Computed values

Task: estimate the DFT-PBEsol result for Cu(465) surface (Fm$\bar{3}$m) (vicinal to (111), no surface reconstruction) (remark: not checked against measurements).
Answer: work function φ 4.74 eV
In experiments on Cu (Fm-3m), the work function is 4.65 eV (clean metal electrode).

Q: What does LDA on rescaled PBEsol geometries give for Rh(221) surface (Fm$\bar{3}$m) (vicinal to (111), no surface reconstruction) (remark: not checked against measurements)?
A: The work function φ is 5.20 eV.
In the lab, Rh (fcc, Fm-3m) shows a work function of 4.98 eV (298 K).

Task: estimate the optB88-vdW//rev-vdW-DF2 result for NiSi(001) surface (Pnma) (outer planes as cut: Si/Si/Ni/Ni at depths of 0.0/0.9/1.5/2.2 Å, axes: 5.2 × 3.4 × 5.6 Å) (remark: not checked against measurements).
Answer: work function φ 4.97 eV
Measurements on NiSi (Pnma) find a work function of 4.82 eV.

Task: estimate the r2SCAN+rVV10 on rescaled PBEsol geometries result for the (1 1 $\bar{2}$ 14)-oriented surface of Ru (P6$_{3}$/mmc) (vicinal to (0001), no surface reconstruction) (remark: not checked against measurements).
Answer: work function φ 4.77 eV

Q: What does r2SCAN+rVV10 give for one layer of pseudomorphic Ti on Ta(110) (remark: the added element's arrangement is assumed)?
A: The work function φ is 3.98 eV.

Task: estimate the RPBE on rescaled PBEsol geometries result for Mo(701) surface (Im$\bar{3}$m) (vicinal to (100), no surface reconstruction) (remark: not checked against measurements).
Answer: work function φ 3.66 eV
When Mo (Im-3m) is measured, the work function is 4.29 eV (polycrystal, from I ionization, high temperature, negative surface ionization).